DFT results

| compound | space group | system | functional | γ_surf [J m-2] |
|---|---|---|---|---|
| VRh2Ga | I4/mmm | (100) slab, film 7.8 angstroms in thickness | r2SCAN+D3(BJ)-ATM | 2.46 |